Calculated properties

Within r²SCAN+rVV10, the (010) face of Ge$_{2}$Te$_{2}$Se (space group No. 36) is found to have an electron work function of 4.70 eV.
Within r2SCAN, the (112) face of TiSb$_{2}$ (titanium diantimonide) (space group No. 140) is found to have an electron work function of 4.47 eV.
The (20$\bar{1}$) face of Y$_{3}$RuGe$_{3}$ (space group No. 12) was studied in r2SCAN, where its electron work function equals 2.73 eV.
The (111) face of NaPd$_{3}$B (space group No. 221) was studied in r2SCAN, where its electron work function equals 4.08 eV.
The (211) face of LaMg$_{4}$Al$_{2}$ (space group No. 136) was studied in r2SCAN, where its electron work function equals 3.65 eV.
The (101) face of Tb$_{2}$Ir$_{2}$Hg (space group No. 15) was studied in PBEsol, where its electron work function equals 3.79 eV.
The (331) surface of Co2TiGe (space group Fm-3m) was studied in r2SCAN, where its electron work function equals 3.90 eV.
Within r2SCAN, the (01$\bar{1}$2) face of ordered Hf$_{0.75}$Zr$_{2.25}$O (space group No. 155) is found to have an electron work function of 3.13 eV.
Within r2SCAN, orthorhombic CeRu2CP(132) surface (space group Cmcm) is found to have an electron work function of 3.45 eV.
The (116) face of GdPd$_{2}$Si$_{2}$ (space group No. 139) was studied in r2SCAN, where its electron work function equals 3.99 eV.
Within r2SCAN, the (001) surface of Ni5Ge3 (space group C2/c) (no spin) is found to have an electron work function of 4.79 eV.
The (113) face of ScPdPt$_{6}$ (space group No. 123) was studied in r2SCAN, where its electron work function equals 5.09 eV.
Within r2SCAN, the (10$\bar{1}$4) face of Fe$_{2}$Co$_{3}$Ga (space group No. 164) is found to have an electron work function of 4.75 eV.
The (150) face of Cu$_{8}$As (space group No. 63) was studied in r2SCAN, where its electron work function equals 4.54 eV.
Within r2SCAN, the (130) face of Ca$_{2}$Zn$_{5}$Si (space group No. 63) is found to have an electron work function of 3.50 eV.
Within r2SCAN, the (110) face of α-calcium is found to have an electron work function of 2.85 eV. Measurements on Ca (fcc, Fm-3m) find a work function of 2.9 eV.